First-principles data

Calculations on a neutral aluminum antisite on the antimony site (Al_Sb) (next to 2 Al and 2 In) in ordered In0.75Al0.25Sb in C2 (48-atom cell) with optB86b-vdW yield a calculated gap between filled and empty levels of 0.000 eV.
With HSE, we obtain for La6BiSbO6 in Cm (remark: doubtful: it includes the strain energy of another functional's geometry) an energy of mixing from La3BiO3 and La3SbO3 in the C2/m structure of 0.397 meV/atom.
Calculations on Si substituting for B in LiSrBO3 in P21/c (1 in 4) with vdW-DF-cx yield a net spin moment of the cell of 1 μB and a largest spin moment on one atom of 0.505 μB.
Calculations on Zn substituting for Co in CoPt3 in Pm-3m (1 in 8) with SOGGA (remark: doubtful: it includes the strain energy of another functional's geometry) yield a substitution energy of -1.13 eV.
Calculations on a (001) slab of Pt6Ni2Al (about 8 Å thick (on the ordered crystal's own axes), with Ir for the outermost Pt) with r²SCAN (remark: doubtful) yield a net moment of 0.43 μB per atom.
With LDA, we obtain for a (001) slab of Fe2Co3Pt4 in C2/m (7.5 Å film) a work function of 4.53 eV.
With GGA-PBEsol, we obtain for a gallium dopant on an aluminum site (Ga_Al) in D03-ordered triiron aluminide (1 in 8) a density of states within about 0.4 eV of the Fermi level of 1.020 states/eV per atom, a spin polarisation near the Fermi level of -20.27 %, a net spin moment of the cell of 46.3 μB and a largest spin moment on one atom of 2.368 μB.
Calculations on a (110) slab of Na2LiCoH6 in Fm-3m (9.9 Å film) with LDA yield an electron affinity of 2.87 eV.
With LDA, we obtain for a sheet of HfZrTiTe6 in Cm (1 layer) a density of states within about 0.2 eV of the Fermi level of 0.354 states/eV per atom.
With sX-LDA, we obtain for a (100) slab of Mg6RhAg in I4/mmm (6.8 Å film) a calculated band gap of 0.00 eV.
Calculations on the (11-20) surface of Ti2AlC in R3m (7.6 Å film) with HISS (remark: doubtful: it includes the strain energy of another functional's geometry) yield a surface energy of 2.71 J/m².
Calculations on HfW3Pd4Si4 in Pm with HSE yield an energy of formation of -0.47 eV per atom.
With HSEsol, we obtain for a zinc dopant on a silicon site (Zn_Si) (site 2 of 3) in La2VPt3Si4 in P-4m2 (1 in 16) a density of states within about 0.4 eV of the Fermi level of 0.360 states/eV per atom, a spin polarisation near the Fermi level of -3.86 % and a largest spin moment on one atom of 2.301 μB.
Calculations on neutral interstitial nickel (Ni_i) in SrNi6P2 in P4/mmm (36-atom cell) with r2SCAN+rVV10 yield a density of states within about 0.4 eV of the Fermi level of 0.889 states/eV per atom, a spin polarisation near the Fermi level of -27.55 % and a largest spin moment on one atom of 0.873 μB.
With AK13, we obtain for a selenium dopant on a phosphorus site (Se_P) in B5N3PAs in Imm2 (1 in 5) a calculated gap between filled and empty levels of 0.000 eV.
Calculations on the (010) surface of Mg2AgInS4 in Cm (8.1 Å film) with HSE yield an ionization potential of 6.39 eV.
With PET-OMat-S (machine-learned potential), we obtain for a palladium dopant on a silver site (Pd_Ag) (next to 10 Ag and 2 Pt) in PtAg8 in I4/mmm (1 in 24) a substitution energy of -0.21 eV.
With GGA-PBEsol, we obtain for a (010) slab of Y2ZnSn in P21/m (6.3 Å film) a density of states within about 0.2 eV of the Fermi level of 0.962 states/eV per atom.
With optB88-vdW, we obtain for a neutral vacancy on the oxygen sublattice (V_O) (site 2 of 5) in lead tetragermanate (PbGe4O9) in C2 (28-atom cell) a calculated widest gap near the Fermi level of 2.317 eV and a calculated gap between filled and empty levels of 2.317 eV.
Calculations on an ultrathin sheet of bismuth selenide iodide (BiSeI) in P21/m (1 layer) with PBEsol+D3(BJ) (remark: doubtful: it includes the strain energy of another functional's geometry) yield an energy of formation of -0.45 eV per atom.
Calculations on the (010) surface of Cs2BaCd2Te4 in C2/m (7.1 Å film) with PBEsol+D3(BJ) yield a calculated smallest direct gap of 0.574 eV.
Calculations on Fe3Co2Ni5 in P2/m with EAM (force field) yield a shear modulus (Hill average) of 62.46 GPa, a Young's modulus (Hill average) of 165.4 GPa, a highest zone-centre vibration of the computed cell of 309.8 cm⁻¹, a Poisson's ratio (Hill average) of 0.324, a longitudinal speed of sound in a polycrystal of 5.279 km/s and a transverse speed of sound in a polycrystal of 2.692 km/s.
With r2SCAN+SOC, we obtain for Ti2Mo4Si5 in C2/c a density of states within about 0.4 eV of the Fermi level of 0.581 states/eV per atom.
With r2SCAN+D3(BJ)-ATM, we obtain for an oxygen dopant on a nitrogen site (O_N) in a sheet of AlB2N3 (8.33% O) a net spin moment of the cell of 1 μB and a largest spin moment on one atom of 0.028 μB.
With GGA-PBEsol, we obtain for a chlorine dopant on a phosphorus site (Cl_P) (site 3 of 8) in TaNbMo2P4 in P3m1 (12.5% Cl) a density of states within about 0.4 eV of the Fermi level of 0.467 states/eV per atom.
With GGA-PBEsol, we obtain for a germanium dopant on an aluminum site (Ge_Al) (site 1 of 5) in ScAl5N6 in P3m1 (1 in 20) a substitution energy of 3.67 eV.
With SOGGA11, we obtain for Ca2CrTaO6 in C2/m (remark: not the ground state) a calculated widest gap near the Fermi level of 0.998 eV and a calculated gap between filled and empty levels of 0.998 eV.
Calculations on a gallium dopant on an iron site (Ga_Fe) (next to 4 Fe, 3 Ni and 5 Pt) in Fe5Pt4Ni4 in P-1 (1 in 10) with GGA-PBEsol yield a density of states within about 0.4 eV of the Fermi level of 1.036 states/eV per atom, a spin polarisation near the Fermi level of -43.63 %, a net spin moment of the cell of 32.22 μB and a largest spin moment on one atom of 2.849 μB.
Calculations on Ge2Sb3O10 in C2/m with r²SCAN yield a mean distance from Ge to its 6 nearest neighbours of 1.946 Å.
Calculations on a barium dopant on a strontium site (Ba_Sr) (site 2 of 2) in Sr3Cu4As4 in P-3m1 (1 in 9) with r²SCAN yield a lattice constant a of 4.180 Å, a lattice constant c of 15.87 Å, a mean distance from the doped site to its 12 nearest neighbours of 3.355 Å and a change in volume per atom of 1.237 %.
With TM, we obtain for Sb substituting for Te (next to 1 Pt and 2 V) in a sheet of PtV2Te6 (1 in 18) (remark: doubtful) a net spin moment of the cell of 8.489 μB.
With GGA-PBEsol, we obtain for VPd2Au in R3m a lowest optical phonon at the zone centre (negative if imaginary) of 46.55 cm⁻¹.